MgCu4P2 (space group No. 136) by MACE-MPA-0 (machine-learned potential) (remark: without LO-TO splitting) -> highest zone-center phonon 340 cm-1
MgScCuZn (space group No. 216) by PET-OMat-S (machine-learned potential) (remark: without LO-TO splitting) -> highest zone-center phonon 254 cm-1
Pd5Au2Te (space group I4/mmm) by PET-OMAD-S (machine-learned potential) (remark: without LO-TO splitting) -> highest zone-center phonon 190 cm-1
Pt7Ag4 (space group C2/m) by PET-OMAD-S (machine-learned potential) (remark: without LO-TO splitting) -> highest zone-center phonon 197 cm-1
RbScO2 (space group No. 122) by SevenNet-0 (machine-learned potential) (remark: without LO-TO splitting) -> highest zone-center phonon 707 cm-1
Cu2SiSe4 (space group No. 121) by PBEsol (remark: without LO-TO splitting) -> highest zone-center phonon 393 cm-1
Sr2NiH5 (space group I4mm) by MACE-MPA-0 (machine-learned potential) (remark: without LO-TO splitting) -> highest zone-center phonon 1451 cm-1
Sc2V3O8 (space group C2/m) by MACE-MPA-0 (machine-learned potential) (remark: without LO-TO splitting) -> highest zone-center phonon 651 cm-1
RbSr2TaO5 (space group No. 71) by PBEsol (remark: without LO-TO splitting) -> highest zone-center phonon 696 cm-1
TaNi6Cu5 (space group No. 10) by PBEsol (remark: without LO-TO splitting) -> highest zone-center phonon 277 cm-1
Ta5Nb4Pd (space group No. 123) by PBEsol (remark: without LO-TO splitting) -> highest zone-center phonon 217 cm-1
ScZr4In (space group No. 65) by PET-OMat-S (machine-learned potential) (remark: without LO-TO splitting) -> highest zone-center phonon 194 cm-1
RuNiCu2 (space group No. 160) by r²SCAN (remark: without LO-TO splitting) -> highest zone-center phonon 279 cm-1
CrSeBr (space group No. 59) by LDA (remark: without LO-TO splitting) -> highest zone-center phonon 301 cm-1
Fr2Zn2Te3 (space group C2/m) by PBEsol (remark: without LO-TO splitting) -> highest zone-center phonon 183 cm-1
FePt4Ni4 (space group No. 139) by EAM (force field) (remark: without LO-TO splitting) -> highest zone-center phonon 253 cm-1
Co2Cu2Al (space group No. 139) by PBEsol (remark: without LO-TO splitting) -> highest zone-center phonon 332 cm-1
Sc6Cu5Zn (space group No. 65) by PET-MAD-S 1.6 (machine-learned potential) (remark: without LO-TO splitting) -> highest zone-center phonon 237 cm-1
Mg2BrI3 (space group No. 6) by LDA (remark: without LO-TO splitting) -> highest zone-center phonon 286 cm-1
MgSc6Ir5 (space group No. 71) by SevenNet-0 (machine-learned potential) (remark: without LO-TO splitting) -> highest zone-center phonon 262 cm-1
CoPtNiAl (space group R3m) by MACE-MPA-0 (machine-learned potential) (remark: without LO-TO splitting) -> highest zone-center phonon 331 cm-1
SrLaCo (space group No. 63) by r²SCAN (remark: without LO-TO splitting) -> highest zone-center phonon 215 cm-1
Ag2In3Sn2 (space group No. 12) by PET-OMat-S (machine-learned potential) (remark: without LO-TO splitting) -> highest zone-center phonon 135 cm-1
InGaAlAs3 (space group No. 156) by PET-MAD-S 1.6 (machine-learned potential) (remark: without LO-TO splitting) -> highest zone-center phonon 362 cm-1
Ti4Pt5Zn (space group No. 123) by SevenNet-l3i5 (machine-learned potential) (remark: without LO-TO splitting) -> highest zone-center phonon 247 cm-1
Au13Cu2 (space group No. 2) by PBEsol (remark: without LO-TO splitting) -> highest zone-center phonon 154 cm-1
Co3Ag2Al (space group No. 12) by EAM (force field) (remark: without LO-TO splitting) -> highest zone-center phonon 299 cm-1
AgCu3Au4Sn4 (space group C2/m) by MACE-MPA-0 (machine-learned potential) (remark: without LO-TO splitting) -> highest zone-center phonon 166 cm-1
Hf3VSe6Te2 (space group Pm) by rVV10 (remark: without LO-TO splitting) -> highest zone-center phonon 219 cm-1
BaSr2FeO5 (space group No. 71) by PBEsol (remark: doubtful; without LO-TO splitting) -> highest zone-center phonon 537 cm-1
Sc4Ru3Co (space group No. 139) by PBEsol (remark: without LO-TO splitting) -> highest zone-center phonon 307 cm-1
MgSc5Ir4 (space group No. 123) by PET-MAD-S 1.6 (machine-learned potential) (remark: without LO-TO splitting) -> highest zone-center phonon 337 cm-1